Calculated properties

1. LiHgSn2P2 (space group P-3m1): r2SCAN bulk modulus B_0 39 GPa
2. Ti2Nb5Ga3Al20 (space group Cmmm): r2SCAN modulus of elasticity in shear 93 GPa, Young's modulus of elasticity 225 GPa
3. WB2O6 (space group P2/c): r2SCAN atomic volume 12 A^3/atom
4. LuSbBr3 (space group P-3): r2SCAN+rVV10 total magnetic moment per atom 0.0 μ_B/atom
5. Nb2B3 (space group Cmcm), (151) face: r2SCAN γ_surf 2.7 J/m²
6. lutetium orthoaluminate (LuAlO3) (space group Ia-3): r2SCAN ΔE_f -3.6 eV atom⁻¹
7. TaMo2N4 (space group P63/mmc): r2SCAN atomic volume 11 A^3/atom
8. Ag15Hg(AsO4)(SO4)3Te4 (space group R3): r2SCAN calculated smallest direct gap 0.73 eV